DFT results

Calculations on neutral V_Te (site 1 of 3) in Hg6SeTe5 [P2] (24-atom cell, from the pure elements) with LAK (remark: doubtful: it includes the strain energy of another functional's geometry) yield a defect formation enthalpy ΔHf of 0.60 eV.

Calculations on Pt_Ge in alpha-quartz GeO2 [P3121] (1 in 9) with AM05 (remark: doubtful: it includes the strain energy of another functional's geometry) yield a substitution energy of 6.39 eV.

With SOGGA11, we obtain for Al substituting for Sn (next to 4 S and 2 Se) in Hf2Sn2S7Se [Pm] (1 in 4) (remark: doubtful: it includes the strain energy of another functional's geometry) a substitution energy of -0.50 eV.

With DFT-r2SCAN, we obtain for the (11-20) facet of ordered In0.8Ga0.2Te0.6Se0.4 [R-3m] (6.3 Å film) an average nearest-neighbor distance of 2.797 Å, a separation of the film's two opposite outermost atomic planes of 4.939 Å and a minimum interatomic distance of 2.591 Å.

With r2SCAN+rVV10, we obtain for Zn_Cu (site 3 of 3) in Pt6Cu5Al [C2/m] (1 in 15) a density of electronic states g(E) within roughly 0.4 eV on either side of the Fermi level of 0.508 states/eV per atom.

With DFT-r2SCAN, we obtain for neutral V_Ru (next to 3 Mo, 5 Ru and 4 W) in W3Mo3Ru7 [R3m] (52-atom cell) a density of electronic states g(E) within roughly 0.4 eV on either side of the Fermi level of 0.921 states/eV per atom.

With DFT-PBEsol, we obtain for neutral V_H in CsH [P63/mmc] (36-atom cell, Cs-rich) a defect formation enthalpy ΔHf of 0.43 eV.

With DFT-HSE06, we obtain for the (110) facet of Rh2Pt [I4/mmm] (9.5 Å film) a calculated Eg of 0.00 eV.

With PET-MAD-S 1.6 (machine-learned potential), we obtain for the (001) facet of BaAgSi [P213] (13.6 Å film) a surface energy of 0.85 J/m².

Calculations on the (001) facet of Sr8Ca [I4/mmm] (5.9 Å film) with DFT-HSE06 (remark: doubtful) yield a density of electronic states g(E) within roughly 0.2 eV on either side of the Fermi level of 1.066 states/eV per atom.

Calculations on a (100) film of LaAu3Al3 (about 9 Å thick (on the ordered crystal's own axes), with Tl for the outermost Al) with DFT-r2SCAN yield a workfunction of 3.94 eV.

Calculations on the (10-10) surface of NaIrS2 [P-3m1] (12.6 Å film) with DFT-r2SCAN yield an EA of 4.15 eV.